| crystal | symmetry | case | method | result |
|---|---|---|---|---|
| PdRb2H2(001) surface | #139 | 12.7 Å thick film | HSE06 | calculated smallest direct gap 2.041 eV |
| HfKO3 | #15 | - | HSE06 | calculated smallest direct gap 5.524 eV |
| Mo2WTaSe8 | #187 | Hf at the Mo position, 1/6 substitution | rev-vdW-DF2 | substitution energy -0.7 eV |
| Al4Cu2Fe(101) surface | #139 | 7.6 Å thick film | PBEsol | vacuum work function 4.5 eV |